Computed values

| compound | system | method | incipient Si–S bond distance [Å] | Mayer bond order of the incipient Si···S bond |
|---|---|---|---|---|
| transition state for CH₃CH₂SH + SiH(OSiH₃)₃ → H₂ + Si(OSiH₃)₃(SCH₂CH₃) in the gas phase | singlet path; second reactant: a molecular model of a hydride; surface modeled: silica | ωB97X-D3(BJ) | 2.39 | 0.69 |